DFT results

According to RPBE on rescaled r²SCAN geometries, a freestanding 0.5 nm (100) film of TaP (tantalum phosphide) in I4_1md, No. 109 (3 monolayers, 300 K, transport along [010]) (remark: not checked against measurements) has a width-normalized ballistic conductance of 2.95 G₀/nm, a specific ballistic conductance Gb/A of 0.455 ×10¹⁵ S/m², an area-normalized ballistic conductance relative to bulk of 9.02, a σ/σ_bulk (same constant τ) of 4.18 and a majority-spin fraction of the ballistic conductance of 63 %. At the RPBE on rescaled r²SCAN geometries level, a freestanding 1.02 nm (100) film of RuSi (ruthenium monosilicide) in Pm-3m, No. 221 (7 atomic layers thick, Si-terminated top and bottom, current in the [011] direction at 300 K) (remark: not checked against measurements; functionals differ widely on its moments) shows a width-normalized ballistic conductance of 10.6 G₀/nm, a specific ballistic conductance Gb/A of 0.798 ×10¹⁵ S/m², an area-normalized ballistic conductance relative to bulk of 1.81 and a σ/σ_bulk (same constant τ) of 0.887. According to r²SCAN, a freestanding 0.72 nm (100) film of Cu (copper) in Fm-3m, No. 225 (4 layers of atoms, upper face decorated with ordered chlorine adatoms (7.8 nm⁻²), J ∥ [011], T = 300 K) (remark: not checked against measurements) has a width-normalised ballistic conductance for a chemical potential shift of -0.2 eV of 7.53 G₀/nm, a width-normalised ballistic conductance for a chemical potential shift of -0.1 eV of 7.79 G₀/nm, a width-normalised ballistic conductance for a chemical potential shift of +0.1 eV of 6.05 G₀/nm and a width-normalised ballistic conductance for a chemical potential shift of +0.2 eV of 5.41 G₀/nm. According to PBEsol + non-self-consistent spin-orbit coupling on rescaled r²SCAN geometries, a freestanding 0.67 nm (111) film of Ir (iridium) in Fm-3m, No. 225 (3 layers of atoms, upper face decorated with ordered hydrogen adatoms (7.8 nm⁻²), J ∥ [1-21], T = 300 K) (remark: not checked against measurements) has a width-normalised ballistic conductance for a chemical potential shift of -0.2 eV of 13.5 G₀/nm, a width-normalised ballistic conductance for a chemical potential shift of -0.1 eV of 13.6 G₀/nm, a width-normalised ballistic conductance for a chemical potential shift of +0.1 eV of 13.2 G₀/nm and a width-normalised ballistic conductance for a chemical potential shift of +0.2 eV of 12.6 G₀/nm. According to r²SCAN, a freestanding 0.67 nm (110) film of Rh (rhodium) in Fm-3m, No. 225 (5 monolayers, 300 K, transport along [001]) (remark: not checked against measurements; magnetic here, unlike the bulk, perhaps spuriously; functionals differ widely on its moments) has a width-normalised ballistic conductance for a chemical potential shift of -0.2 eV of 14.5 G₀/nm, a width-normalised ballistic conductance for a chemical potential shift of -0.1 eV of 13.9 G₀/nm, a width-normalised ballistic conductance for a chemical potential shift of +0.1 eV of 13.5 G₀/nm and a width-normalised ballistic conductance for a chemical potential shift of +0.2 eV of 14.4 G₀/nm. According to r²SCAN, a freestanding 1.29 nm (100) film of NiAl (nickel monoaluminide) in Pm-3m, No. 221 (9-atomic-layer slab, Al termination on both surfaces, ordered O overlayer adsorbed on the upper one at a coverage of 6.1 atoms/nm², 300 K, current ∥ [011]) (remark: not checked against measurements) has a width-normalised ballistic conductance for a chemical potential shift of -0.2 eV of 13.6 G₀/nm, a width-normalised ballistic conductance for a chemical potential shift of -0.1 eV of 13.9 G₀/nm, a width-normalised ballistic conductance for a chemical potential shift of +0.1 eV of 14.0 G₀/nm and a width-normalised ballistic conductance for a chemical potential shift of +0.2 eV of 14.6 G₀/nm. At the r²SCAN level, a freestanding 1.7 nm (001) film of TiSi2 (titanium disilicide) in Fddd, No. 70 (8-atomic-layer slab, current in the [1-10] direction at 300 K, axes chosen so that a < b < c) (remark: not checked against measurements) shows a width-normalised ballistic conductance for a chemical potential shift of -0.2 eV of 10.0 G₀/nm, a width-normalised ballistic conductance for a chemical potential shift of -0.1 eV of 10.0 G₀/nm, a width-normalised ballistic conductance for a chemical potential shift of +0.1 eV of 11.8 G₀/nm and a width-normalised ballistic conductance for a chemical potential shift of +0.2 eV of 12.9 G₀/nm. At the PBEsol + non-self-consistent spin-orbit coupling on rescaled r²SCAN geometries level, a freestanding 0.95 nm (111) film of Ag (silver) in Fm-3m, No. 225 (4 monolayers, 300 K, transport along [1-21]) (remark: not checked against measurements) shows a width-normalised ballistic conductance for a chemical potential shift of -0.2 eV of 10.6 G₀/nm, a width-normalised ballistic conductance for a chemical potential shift of -0.1 eV of 10.8 G₀/nm, a width-normalised ballistic conductance for a chemical potential shift of +0.1 eV of 10.7 G₀/nm and a width-normalised ballistic conductance for a chemical potential shift of +0.2 eV of 10.8 G₀/nm. At the PBEsol + non-self-consistent spin-orbit coupling on rescaled r²SCAN geometries level, a freestanding 0.7 nm (110) film of Ta (tantalum) in Im-3m, No. 229 (3 layers of atoms, upper face decorated with ordered nitrogen adatoms (6.5 nm⁻²), J ∥ [1-1-1], T = 300 K) (remark: not checked against measurements) shows a width-normalised ballistic conductance for a chemical potential shift of -0.2 eV of 8.28 G₀/nm, a width-normalised ballistic conductance for a chemical potential shift of -0.1 eV of 8.17 G₀/nm, a width-normalised ballistic conductance for a chemical potential shift of +0.1 eV of 7.53 G₀/nm and a width-normalised ballistic conductance for a chemical potential shift of +0.2 eV of 8.55 G₀/nm. At the r²SCAN level, a freestanding 2.9 nm (110) film of Mo (molybdenum) in Im-3m, No. 229 (13 layers of atoms, upper face decorated with ordered nitrogen adatoms (7.1 nm⁻²), J ∥ [1-1-1], T = 300 K) (remark: not checked against measurements) shows a width-normalised ballistic conductance for a chemical potential shift of -0.2 eV of 36.4 G₀/nm, a width-normalised ballistic conductance for a chemical potential shift of -0.1 eV of 37.3 G₀/nm, a width-normalised ballistic conductance for a chemical potential shift of +0.1 eV of 36.1 G₀/nm and a width-normalised ballistic conductance for a chemical potential shift of +0.2 eV of 39.7 G₀/nm. According to RPBE on rescaled r²SCAN geometries, a free-standing 0.68 nm thick (110) film of MoSi2 in I4/mmm (3 atomic layers, with 5.6 N atoms/nm² adsorbed in an ordered layer on the top face, 300 K, current along [1-10]) (remark: not checked against measurements) has a width-normalised ballistic conductance for a chemical potential shift of -0.2 eV of 3.97 G₀/nm, a width-normalised ballistic conductance for a chemical potential shift of -0.1 eV of 3.66 G₀/nm, a width-normalised ballistic conductance for a chemical potential shift of +0.1 eV of 2.90 G₀/nm and a width-normalised ballistic conductance for a chemical potential shift of +0.2 eV of 2.56 G₀/nm. According to PBEsol on rescaled r²SCAN geometries, a freestanding 0.47 nm (110) film of Nb (niobium) in Im-3m, No. 229 (2 monolayers, 300 K, transport along [1-1-1]) (remark: not checked against measurements) has a width-normalised ballistic conductance for a chemical potential shift of -0.2 eV of 9.47 G₀/nm, a width-normalised ballistic conductance for a chemical potential shift of -0.1 eV of 10.3 G₀/nm, a width-normalised ballistic conductance for a chemical potential shift of +0.1 eV of 9.90 G₀/nm and a width-normalised ballistic conductance for a chemical potential shift of +0.2 eV of 9.90 G₀/nm.